Simulation summary

rev-vdW-DF2 gives Sn5Se2I6 (space group C2/m, No. 12) a computed bandgap energy of 1.25 eV. rSCAN predicts that BaYTi2O6 (space group P4/mmm) has a computed bandgap energy of 0.00 eV.